DFT results

Compound, Symmetry, System, Method, "Shortest Si-Si distance among the unstrained crystal's neighbours, at the first peak of stress [angstrom]", "Maximum Si–Si bond length at the first stress maximum, over bonds of the unstrained crystal [angstrom]", "Shortest Co-Si neighbour distance at the first peak stress, neighbours taken from the unstrained lattice [angstrom]", "Largest Co-Si interatomic distance at the first peak in stress, among neighbors in the unstrained structure [angstrom]"
CoSi2, Fm-3m, "fluorite-type structure, in tension along [221], other stresses relaxed", DFT (r2SCAN), 2.5, 2.88, 2.31, 2.38